DFT results

clean GaN (10-10), reaction InCH3(g) → InCH3* (adsorption of a growth species), periodic surface cell, 1.32 nm² by r2SCAN+rVV10 (remark: not checked against measurements) -> adsorption energy (negative if bound) -2.30 eV
isolated O2 molecule on a freestanding monolayer of hexagonal BN with a four-atom nanopore (one nitrogen atom and its three neighbors missing) whose 6 rim atoms are replaced by oxygen by rev-vdW-DF2 on r2SCAN+rVV10 geometries (remark: r2SCAN+rVV10 missed its lab check on the few such cases measured) -> adsorption energy (in its physisorption well, negative if bound) -0.116 eV